Calculated properties

[r2SCAN+rVV10] K adatom on free-standing graphene with a 21.8° tilt grain boundary of pentagon-heptagon pairs, at the energy maximum along the penetration reaction coordinate: magnitude of z relative to the sheet midplane = 0.05 Å, Bader charge of K = 0.73 e, shortest K–C interatomic distance = 2.07 Å, ΔE_def(sheet) = 10.72 eV
[r2SCAN+rVV10] single Zr atom on free-standing graphene with a six-atom vacancy (one ring removed) whose 6 edge atoms are substituted by O, in the ground-state configuration (remark: a lower state that displaces an atom of the sheet isn't counted): magnitude of z relative to the sheet midplane = 0.40 Å, Bader charge of Zr = 2.20 e, Zr magnetic moment (Hirshfeld) = 0.00 Bohr magnetons, total spin magnetic moment = 0 Bohr magnetons, shortest Zr–O interatomic distance = 1.99 Å, shortest Zr–C interatomic distance = 2.10 Å
[r2SCAN+rVV10] one niobium atom on an unsupported, defect-free monolayer of GaS, at the energy maximum along the penetration reaction coordinate (remark: the top is a crossing of two electronic states; the highest hop lies on one face, not in the crossing): magnitude of z relative to the sheet midplane = 3.75 Å, Bader charge of Nb = 0.76 e, shortest Nb–S interatomic distance = 2.48 Å, shortest Nb–Ga interatomic distance = 2.69 Å, ΔE_def(sheet) = 0.32 eV
[r2SCAN+rVV10] one Ca atom on a perfect, vacancy-free 1T-TiS2 ML sheet (freestanding), where the atom settles on the sheet (remark: this method missed its lab check): magnitude of z relative to the sheet midplane = 3.02 Å
[r2SCAN+rVV10] single Ni atom on freestanding 1H-WSe2 monolayer with two adjacent Se column vacancies (four Se atoms missing), in the ground-state configuration: magnitude of z relative to the sheet midplane = 1.12 Å, Bader charge of Ni = -0.22 e, Ni magnetic moment (Hirshfeld) = 0.00 Bohr magnetons, total spin magnetic moment = 0 Bohr magnetons, shortest Ni–Se interatomic distance = 2.32 Å, shortest Ni–W interatomic distance = 2.35 Å
[r2SCAN+rVV10] one Rh atom on free-standing graphene with a four-atom hole (one C and its three neighbours) whose 6 rim atoms each carry one H, where it lands (remark: this method missed its lab check): magnitude of z relative to the sheet midplane = 0.73 Å
[r2SCAN+rVV10] single Zr adatom on a free-standing h-BN monolayer containing a single B vacancy, where the atom settles on the sheet (remark: this method missed its lab check): magnitude of z relative to the sheet midplane = 1.42 Å
[r2SCAN+rVV10] one Bi atom on unsupported monolayer 1H-MoS2 with a 21.8° tilt boundary of pentagon-heptagon pairs, Mo-Mo bonded, where the atom settles on the sheet (remark: this method missed its lab check): magnitude of z relative to the sheet midplane = 2.53 Å
[r2SCAN+rVV10] one Sn atom on free-standing pristine monolayer InSe, at the transition state for passing through: magnitude of z relative to the sheet midplane = 0.68 Å, Bader charge of Sn = 0.21 e, Sn magnetic moment (Hirshfeld) = 0.00 Bohr magnetons, total spin magnetic moment = 0 Bohr magnetons, shortest Sn–Se interatomic distance = 2.55 Å, shortest Sn–In interatomic distance = 2.81 Å
[r2SCAN+rVV10] single Ir atom on unsupported pristine trigonal-prismatic (1H) monolayer WSe2 at 4% equibiaxial tensile strain, in the ground-state configuration: magnitude of z relative to the sheet midplane = 0.00 Å, Bader charge of Ir = -0.21 e, Ir magnetic moment (Hirshfeld) = 0.07 Bohr magnetons, total spin magnetic moment = 1 Bohr magnetons, shortest Ir–Se interatomic distance = 2.42 Å, shortest Ir–W interatomic distance = 2.46 Å
[r2SCAN+rVV10] one cadmium atom on an unsupported, defect-free monolayer of 1H-MoSe2, where the atom settles on the sheet (remark: this method missed its lab check): magnitude of z relative to the sheet midplane = 4.53 Å
[r2SCAN+rVV10] one Pd adatom on free-standing monolayer 1H-MoS2 with two S vacancies, one per face at the closest possible separation, under 6% biaxial tensile strain, at the energy maximum along the penetration reaction coordinate: magnitude of z relative to the sheet midplane = 0.37 Å, Bader charge of Pd = -0.62 e, shortest Pd–Mo interatomic distance = 2.40 Å, ΔE_def(sheet) = 0.59 eV
[r2SCAN+rVV10] one In atom on free-standing graphene with a divacancy whose 4 rim atoms each carry one H, where it lands (remark: this method missed its lab check): magnitude of z relative to the sheet midplane = 2.32 Å
[r2SCAN+rVV10] one Mo atom on free-standing pristine monolayer h-BN, at 2% biaxial tension, at the transition state for passing through: magnitude of z relative to the sheet midplane = 0.64 Å, Bader charge of Mo = 1.02 e, Mo magnetic moment (Hirshfeld) = 0.07 Bohr magnetons, total spin magnetic moment = 0 Bohr magnetons, shortest Mo–N interatomic distance = 1.94 Å, shortest Mo–B interatomic distance = 1.98 Å
[r2SCAN+rVV10] one C atom on free-standing monolayer h-BN with a divacancy, at the transition state for passing through (remark: the top is a crossing of two spin states, not a saddle): separation from the middle plane of the host sheet = 0.12 Å, Bader charge on C = 0.95 e, magnetic moment in the PAW sphere of C = 0.70 μB, nearest-neighbour C(guest)–N(sheet) separation = 1.37 Å, maximal single-atom displacement in the host sheet = 0.29 Å, energy cost of deforming the sheet = 0.33 eV
[r2SCAN+rVV10] single Cr atom on freestanding graphene with a divacancy whose 4 edge carbons each bind a single H, in the ground-state configuration (remark: a lower state that displaces an atom of the sheet isn't counted): magnitude of z relative to the sheet midplane = 0.52 Å, Bader charge of Cr = 1.16 e, shortest Cr–H interatomic distance = 1.89 Å, shortest Cr–C interatomic distance = 2.03 Å